Calculations on trigonal Ba$_{3}$YZr$_{2}$O$_{9}$ (barium yttrium zirconium oxide) [P$\bar{3}$m1, no. 164] with HSE yield a computed bandgap E$_{g}$ for a single spin orientation of 5.57 eV.
Calculations on monoclinic In$_{2}$WO$_{6}$ (indium tungsten oxide) [P2/c, no. 13] with r²SCAN yield an electron effective mass along an axis tilted 12 degrees from [10$\bar{1}$] of 1.0 mₑ, an electron effective mass along an axis tilted 14 degrees from [101] of 1.9 mₑ and an electron effective mass along b of 5.7 mₑ.
With r²SCAN, we obtain for cubic FeRh$_{12}$B$_{6}$ (iron rhodium boride) [Im$\bar{3}$, no. 204] a Fe 3d electron count per atom (filled states) of 6.3, a mean energy of the filled iron 3d states measured from the Fermi level of -4.16 eV, a Rh 4d electron count per atom (filled states) of 8.2, a mean energy of the filled rhodium 4d states measured from the Fermi level of -3.10 eV, a B 2p electron count per atom (filled states) of 2.3 and a mean energy of the filled boron 2p states measured from the Fermi level of -5.53 eV.
With r²SCAN, we obtain for tetragonal intermetallic HfNb$_{2}$Mo [P4/mmm, no. 123] a Hf 5d electron count per atom (filled states) of 3.0, a mean energy of the filled hafnium 5d states measured from the Fermi level of -1.56 eV, a Nb 4d electron count per atom (filled states) of 4.2, a mean energy of the filled niobium 4d states measured from the Fermi level of -1.83 eV, a Mo 4d electron count per atom (filled states) of 5.3 and a mean energy of the filled molybdenum 4d states measured from the Fermi level of -2.02 eV.
With r²SCAN, we obtain for Hg3AsS4Cl [P63mc] a ΔE(VB1–VB2) of 0.42 eV.
With r²SCAN, we obtain for orthorhombic Ni$_{2}$InP (nickel indium phosphide) [Pmmn, no. 59] a ħω_p (intraband, unscreened) of 4.89 eV, a minimum unscreened plasma energy over polarizations of 3.54 eV, a ħω of the lowest plasmon of 17.48 eV, an α$_{s}$ (opaque sample) of 41 %, a visible light transmittance of a 10 nm film of 24 % and a width of the hyperbolic frequency range of 0.00 eV.
With r2SCAN+U, we obtain for rhombohedral NiAl$_{2}$GeO$_{6}$ [R3, no. 146] a volume per atom of 9 A^3/atom.
With HSE, we obtain for AuGeP2 [I-42d] a computed VBM–CBM gap of 0.0 eV.
Calculations on tetragonal intermetallic WPd$_{5}$Ag$_{2}$ [I4/mmm, no. 139] with r²SCAN yield a real part ε$_{1}$ of the complex permittivity for 633 nm light of -5.2 and an absorptive part ε$_{2}$ of the complex permittivity for 633 nm light of 37.
With r2SCAN shifted to the HSE06 gap with spin–orbit coupling, we obtain for K2Ca2BiP [P4mm] a n$_{⊥c}$ (λ = 589 nm) of 3.02 and a n$_{c}$(589 nm) of 3.14.
Calculations on RbPb2YCl8 [P2/m] with r2SCAN+rVV10 yield a computed minimum direct band gap with spin-orbit coupling of 3.22 eV.
With r2SCAN+rVV10 shifted to the HSE06 gap, we obtain for C9H13NO4 [P21] an index of refraction at 589 nm for light polarized 43° from the c-axis of 1.53, a n$_{b}$(589 nm) of 1.59 and a principal refractive index at 589 nm (28° from a) of 1.68.